Computed values

We ran DFT (LDA) on trigonal GeSi₃C₃Sn (space group P3m1, #156) (P = 1.5 GPa) and found that its theoretical band gap is 0.00 eV.
When tetragonal ZrO₂ (space group P4₂/nmc, #137) (P = 2 GPa) is calculated with GW (G0W0 from PBE), the theoretical band gap is 5.51 eV. As measured, ZrO2 (tetragonal, P42/nmc) at ambient pressure has a band gap of 5.8 eV.
When rhombohedral Zr₄HfO₁₀ (space group R3̄m, #166) (P = 12 GPa) is calculated with DFT (PBEsol), the theoretical band gap is 3.46 eV.
When orthorhombic W₅Co (space group Cmmm, #65) (P = 7.5 GPa) is calculated with DFT (r2SCAN), the theoretical band gap is 0.00 eV.